reaction MoOCl4(g) + 4 SiH3CH3(g) → MoSi2(s) + 2 SiCl2(g) + CO(g) + 15/2 H2(g) + 3 CH3(g) | ωB97M-V with measured sublimation enthalpies and rev-vdW-DF2's formation energy of the solid (remark: this method missed its lab check) | ΔH_rxn(298 K): 5.19 eV
Si in place of W at the WSi2(110) (tetragonal) / TaN(0001) (WC-type, Ta-terminated) coincidence interface, 0.71 nm² per antisite atom, 4:9 surface unit cells, rotation angle 0.2°, misfit strains of 3.1% and 2.3% taken up by TaN | DFT-PBEsol (remark: the same calculation in r2SCAN missed its lab check; an idealized interface, with no sites tried inside the TaN; the conductor would break within itself first) | Rice–Wang strengthening energy per antisite atom on the TaN fracture surface (positive if strengthening, negative if embrittling): -0.92 eV
IGZO (InGaZnO4) (space group P2/m), W substituting for In adjacent to an In monovacancy (W_In–V_In), Ga and Zn ordered in rows, charge +1, spin 1/2, on the In site with 6 O at a mean 2.19 Å and the In site with 6 O at a mean 2.19 Å, about C1 symmetry, nucleus: W with 6 O at 1.80 to 2.17 Å, part of the defect, 5.23 Å from the atom with the most spin | hybrid DFT (HSE06) (remark: transition-metal guests' couplings missed their lab check; the PAW potential made test molecules' isotropic parts too large; the isotropic part lacks core polarization; in a test radical the isotropic part was over 25% off the all-electron value) | principal ¹⁸³W hyperfine coupling constant (smallest in magnitude): 0.02 MHz | ¹⁸³W A-tensor principal component with the second-largest absolute value: -0.05 MHz | largest-magnitude principal value of the ¹⁸³W hyperfine tensor: -0.06 MHz
single copper adatom on copper (100) with molybdenum on a quarter of the top-layer lattice sites | transition-state theory on RPBE with PBEsol's prefactor (remark: not checked against measurements; the added element's arrangement is assumed; the prefactor is assumed, and may be tenfold off) | exchange frequency per pathway with a surface atom at 25 °C: 7.0 s⁻¹ | exchange frequency per pathway with a surface atom at 100 °C: 1600 s⁻¹ | exchange frequency per pathway with a surface atom at 250 °C: 780000 s⁻¹ | exchange frequency per pathway with a surface atom at 400 °C: 2.4e+07 s⁻¹
P21/c-phase HfO2 with an uncompensated oxygen-vacancy concentration of 3.12% of oxygen sites, epitaxially matched to polar-phase (001) at 0% in-plane biaxial strain, oriented to minimize its own energy, Hf32O62 cell | HSE06 on r²SCAN+rVV10 geometries (remark: not checked against measurements) | energy relative to the polar o-phase (Pca2_1) film: -49.7 meV per formula unit
the gas-phase dissociation ZrMeCl2⁻ → ZrMeCl + Cl⁻ | ωB97M-V//ωB97X-D3(BJ) (remark: not checked against measurements; a ground state's spin is unsure) | D(0 K): 2.91 eV
gas-phase reaction SiH3Et → SiH2Et + H | PBE0-D3(BJ) | initial-state Si-H bond length for the ligand that is lost: 1.489 angstrom | total Wiberg-Mayer bond order to the leaving ligand: 0.96 | k_rel (relaxed force constant) of the bond undergoing dissociation: 278 N/m | Bader charge of the leaving ligand in the reactant: -0.68 e | electronic dissociation energy to unrelaxed fragments: 386 kJ/mol
a-In–Ga–Zn–O with cation ratio In:Ga:Zn = 2:1:1, H atom (of a hydroxyl; nearest O at 0.976 and 2.07 Å; its O has In at 2.14 Å (which has 5 O), In at 2.35 Å (6 O), In at 2.41 Å (6 O)) at interstitial H (charge -1; as a hydroxyl; nearest metals In at 2.4 Å, In at 2.6 Å, Zn at 2.6 Å, In at 2.6 Å and In at 3.3 Å) | DFT (r2SCAN) (remark: such values missed their lab check, which had only other elements; a learned potential made the glass; it may ionize in a larger cell; metals trap two of the electrons, and in HSE06 such forms are almost never as stable as charge +1) | ²H quadrupole coupling constant C_Q: 0.264 MHz | asymmetry parameter of the nuclear quadrupole interaction: 0.01
bare TiN(100), inhibitor layer of (diethylamino)trimethylsilane (bound by SiMe3(NEt2) → SiC7H18N* + ½ H2), 1.78 nm² cell | optB88-vdW//r²SCAN+rVV10 (remark: r2SCAN+rVV10 missed its lab check on layers' densities and losses; this layer may not form) | full-layer coverage, until sites run out or further molecules gain over 0.5 eV less than the first: 2.2 molecules per nm²
SiF3-OB(OH)2 + OH⁻ reaction in water (Si–O cleavage, borosilicate glass cluster model), explicit solvation by 3 further H2O, 1 mol dm⁻³ etchant, by an associative mechanism | DLPNO-CCSD(T)/CBS//B3LYP-D4 plus ωB97M-V/SMD solvation (remark: this method missed its lab check) | Gibbs free energy of the product complex relative to the separated reactants at 25 °C: -81.8 kJ/mol
gas-phase reaction Zr(tBu)(OMe)3 → ZrH(OMe)3 + Me2C=CH2 | transition-state theory on CCSD(T)//PBE0-D3(BJ) (remark: not checked against measurements) | lg(k∞/s⁻¹) at T = 200 °C: -2.8 | lg(k∞/s⁻¹) at T = 300 °C: 0.1 | lg(k∞/s⁻¹) at T = 400 °C: 2.1
substitutional H at the Ni site 2.1 Å below the Al/Ni-terminated NiAl(110) surface, H sits at the side of the vacancy, whose formation is included | RPBE on rescaled rev-vdW-DF2 geometries (remark: the same calculation in rev-vdW-DF2 missed its lab check on pure metals) | substitution energy (H taken from gaseous ½ H2, Ni returned to ferromagnetic solid Ni): 1.48 eV | segregation energy E_seg with respect to the same type of site at a depth of 4.2 Å (negative if this site is favoured): -0.05 eV
*Ir(CH2CHCHCH2) → *Ir + *CH2CHCHCH2 on Ir(111) | rev-vdW-DF2 (remark: this method missed its lab check) | activation energy from the adsorbed reactant: 1.05 eV
beta-silicon nitride, N interstitial (N_i), total magnetization (μB): 0 for q = +1, 1 for q = 0 | HISS (remark: such barriers missed their lab check, and real ones can be far lower) | classical barrier for hole capture at charge state 0 (configuration-coordinate diagram): 0.04 eV | nonradiative hole capture barrier in the Marcus approximation, charge state 0 before capture: 0.03 eV
lutetium-doped tetragonal ZrO2 (space group P42/nmc) with Lu on 6.25% of its cation sites and compensating vacancies on 1.56% of its O sites, relaxed lattice parameters and positions (zero stress), one Zr30Lu2O63 SQS, no configurational averaging | hybrid DFT (HSE06) (remark: not checked against measurements) | ε∞ (mean): 4.68
H-covered GaN(0001), strained by +1.5% in its plane, reaction H* + H* → H2(g) (recombinative desorption) at two neighbouring top atoms (Ga-H and Ga-H), H-covered to 0.75 monolayer, 1.08 nm² periodic surface cell | HSE06-D3(BJ)//r²SCAN+rVV10 (remark: not checked against measurements) | reaction energy ΔEr to the isolated products: 2.54 eV | pre-desorption reaction energy (to adsorbed products): 2.31 eV | E_des (product): 0.23 eV